Relaxed structures from a DFT study of Be on Si's site next to interstitial O in SiC (P63mc); 4H polytype, on the Si site with 4 C at 1.89 to 1.90 Å

They can include metastable forms, forms that only their symmetry keeps from distorting, and reference structures, such as a clean host or a free molecule. Many lattices were held, and may come from another functional. Learned potentials proposed many of the starting structures, and made any amorphous part.

A supercell with the defect (1 Be, 80 C, 1 O and 79 Si atoms, charge -2), relaxed in r2SCAN:
161
Lattice="-6.1558 10.6622 0 7.6948 -2.6655 -10.0772 -12.3116 -5.3311 0" pbc="T T T"
Si -3.079 -5.35 -10.064
Si -0.001 -5.343 -10.065
Si -4.62 -2.67 -10.07
Si -1.542 -2.676 -10.069
Si 1.539 -2.669 -10.072
Si 4.625 -2.667 -10.075
Si -6.173 0.003 -10.068
Si -3.086 0 -10.065
Si 0.003 -0.004 -10.067
Si 3.086 -0.003 -10.07
Si 6.161 -0.012 -10.074
Si -10.772 2.658 -10.063
Si -7.694 2.66 -10.061
Si -4.626 2.67 -10.062
Si -1.536 2.668 -10.068
Si 1.552 2.665 -10.074
Si -3.076 5.33 -10.076
C -9.235 -0.131 -8.358
C -6.149 -5.335 -8.186
C -3.081 -5.338 -8.179
C -7.687 -2.681 -8.193
C -4.62 -2.667 -8.183
C -1.543 -2.67 -8.181
C 1.54 -2.668 -8.185
C 4.621 -2.672 -8.187
C -6.167 0.002 -8.184
C -3.083 0 -8.179
C -0.004 -0.007 -8.181
C 3.082 -0.006 -8.186
C -10.784 2.673 -8.23
C -7.682 2.674 -8.228
C -4.618 2.664 -8.177
C -1.537 2.667 -8.183
C 1.533 2.651 -8.188
C -6.155 5.331 -8.179
C -3.074 5.33 -8.188
C 0.009 5.333 -8.194
Be -9.234 1.684 -7.914
Si -4.609 -6.274 -7.571
Si -6.162 -3.562 -7.561
Si -3.084 -3.567 -7.557
Si -0.001 -3.56 -7.559
Si -7.742 -0.873 -7.594
Si -4.636 -0.884 -7.556
Si -1.545 -0.893 -7.556
Si 1.541 -0.89 -7.559
Si 4.626 -0.894 -7.563
Si -6.213 1.793 -7.569
Si -3.084 1.782 -7.556
Si 0.005 1.776 -7.56
Si 3.08 1.779 -7.564
Si -7.706 4.391 -7.573
Si -4.619 4.44 -7.559
Si -1.523 4.451 -7.562
Si 1.583 4.46 -7.595
Si -3.069 7.109 -7.562
Si 0.058 7.123 -7.574
O -9.234 1.163 -6.476
C -7.695 -6.217 -5.665
C -9.235 -3.552 -5.666
C -6.165 -3.543 -5.661
C -3.084 -3.548 -5.661
C -10.768 -0.891 -5.666
C -7.705 -0.887 -5.667
C -4.626 -0.88 -5.661
C -1.543 -0.886 -5.663
C 1.54 -0.884 -5.667
C -12.294 1.789 -5.66
C -6.172 1.792 -5.655
C -3.079 1.782 -5.66
C 0.001 1.779 -5.665
C -4.613 4.448 -5.663
C -1.529 4.449 -5.669
C -10.789 4.465 -5.658
C -7.685 4.465 -5.662
C -6.152 7.119 -5.665
C -3.072 7.111 -5.667
C -9.235 1.884 -5.241
Si -9.231 -5.324 -5.044
Si -6.16 -5.316 -5.042
Si -10.769 -2.652 -5.04
Si -4.625 -2.659 -5.041
Si -1.542 -2.665 -5.044
Si -7.702 -2.648 -5.041
Si -12.288 0.006 -5.048
Si -9.236 0.037 -5.039
Si -6.181 0.007 -5.047
Si -3.084 0.003 -5.042
Si 0 0.004 -5.044
Si -13.838 2.667 -5.045
Si -4.624 2.668 -5.041
Si -1.534 2.673 -5.045
Si -9.237 5.332 -5.044
Si -6.155 5.341 -5.05
Si -3.067 5.331 -5.049
Si -4.612 8.001 -5.046
Si -10.818 2.727 -4.948
Si -7.652 2.727 -4.949
C -9.233 -5.331 -3.159
C -12.305 0 -3.15
C -3.081 -0.001 -3.156
C -0.001 -0.002 -3.162
C -13.847 2.666 -3.154
C -1.534 2.666 -3.157
C -6.157 5.329 -3.163
C -3.065 5.326 -3.167
C -7.699 7.994 -3.159
C -4.615 7.993 -3.165
C -10.772 -2.673 -3.148
C -7.698 -2.668 -3.148
C -4.621 -2.664 -3.149
C -9.235 -0.041 -3.098
C -6.162 0.002 -3.149
C -10.797 2.688 -3.073
C -7.672 2.689 -3.074
C -4.614 2.668 -3.147
C -12.315 5.333 -3.147
C -9.235 5.333 -3.146
Si -10.773 -4.447 -2.518
Si -7.694 -4.439 -2.519
Si -12.304 -1.778 -2.518
Si -9.235 -1.791 -2.493
Si -6.163 -1.776 -2.518
Si -3.079 -1.778 -2.521
Si -13.844 0.888 -2.521
Si -10.762 0.88 -2.504
Si -7.706 0.88 -2.505
Si -4.621 0.888 -2.519
Si -1.539 0.888 -2.525
Si -15.386 3.554 -2.527
Si -12.326 3.565 -2.483
Si -9.234 3.562 -2.489
Si -6.141 3.563 -2.486
Si -3.07 3.552 -2.522
Si -10.776 6.219 -2.516
Si -7.692 6.218 -2.521
Si -4.611 6.203 -2.548
Si -6.157 8.883 -2.53
C -15.388 3.549 -0.653
C -4.612 6.178 -0.689
C -6.157 8.878 -0.656
C -10.773 -4.449 -0.635
C -12.308 -1.781 -0.622
C -9.235 -1.795 -0.6
C -6.157 -1.779 -0.621
C -13.849 0.887 -0.625
C -10.775 0.886 -0.607
C -7.695 0.883 -0.607
C -4.617 0.885 -0.623
C -1.541 0.886 -0.646
C -3.069 3.545 -0.628
C -12.323 3.559 -0.599
C -9.234 3.556 -0.6
C -6.146 3.551 -0.602
C -13.846 6.22 -0.638
C -10.772 6.217 -0.619
C -7.69 6.215 -0.625
C -9.232 8.882 -0.627
Si -4.617 7.954 -0.056
Si -3.081 5.324 -0.006
Si -7.681 7.999 -0.001
